## Bi2(CO3)3 [I213]
r²SCAN results
electrons per atom (filled shells, Bi 6s): 1.9
band centre from the valence band top (filled shells, Bi 6s): -8.21 eV
electrons per atom (filled shells, Bi 6p): 1.2
band centre from the valence band top (filled shells, Bi 6p): -4.38 eV
electrons per atom (filled shells, C 2p): 1.4
band centre from the valence band top (filled shells, C 2p): -5.86 eV

## Fe2Pd8Au [Immm]
r²SCAN results
electrons per atom (filled shells, Fe 3d): 6.3
band centre from the Fermi level (filled shells, Fe 3d): -4.08 eV
electrons per atom (filled shells, Pd 4d): 9.4
band centre from the Fermi level (filled shells, Pd 4d): -2.64 eV
electrons per atom (filled shells, Au 5d): 9.7
band centre from the Fermi level (filled shells, Au 5d): -4.30 eV

## tetragonal BaCu4SbAs2 [P4/mmm, tetragonal]
r²SCAN results
electrons per atom (filled shells, Ba 5p): 6.0
band centre from the Fermi level (filled shells, Ba 5p): -13.66 eV
electrons per atom (filled shells, Cu 3d): 9.7
band centre from the Fermi level (filled shells, Cu 3d): -3.08 eV
electrons per atom (filled shells, Sb 5s): 1.7
band centre from the Fermi level (filled shells, Sb 5s): -9.82 eV

## triclinic C7H7IN2O3 [P-1, triclinic]
r²SCAN+rVV10 results
electrons per atom (filled shells, C 2p): 2.6
band centre from the valence band top (filled shells, C 2p): -5.61 eV
electrons per atom (filled shells, H 1s): 0.6
band centre from the valence band top (filled shells, H 1s): -6.41 eV
electrons per atom (filled shells, O 2p): 4.3
band centre from the valence band top (filled shells, O 2p): -4.32 eV